iron-silicon-boron metallic glass (69 at.% Fe, 17 at.% Si and 14 at.% B); r²SCAN (remark: a learned potential made the glass); mass per unit volume: 6.83 g/cm3